DFT results

Crystal	Symmetry	System	Method	Os nearest-neighbour distance at the dislocation core [angstrom]	Löwdin atomic charge of Os at the dislocation core [e]	Distance of the lowest-energy site from the dislocation core centre [angstrom]	Excess Voronoi volume of the lowest-energy site, evaluated in the undecorated dislocation core [%]
Cu	No. 225	substitutional Os on the Cu site at the 1/2⟨110⟩ 60° dislocation, 1/2⟨110⟩(111) slip system, dislocation line along ⟨110⟩, one defect every 7.6 Å along the dislocation	DFT-PBEsol	2.49	-0.56	3.5	5.9